First-principles data

low-density amorphous InGaZnO4 (4.75 g/cm³), In atom (neighbours O at 2.01, 2.05, 2.10, 2.14 and 2.49 Å; nearest metal Zn at 2.91 Å; 2.79 Å from the defect) at interstitial H (charge 0; as H on metal; nearest metals In at 2.3 Å, In at 2.5 Å, In at 2.6 Å, Ga at 2.7 Å and In at 2.8 Å) by HSE06 on r²SCAN geometries (remark: a learned potential made the glass; the structure isn't a minimum in HSE06; this form is never the stable one in HSE06) => s-channel spin population in the atom's projector augmented-wave sphere -0.002 electrons, spin-up minus spin-down p occupancy of the atom's PAW sphere -0.002 electrons, d-orbital spin population in the atom's PAW sphere -0.001 electrons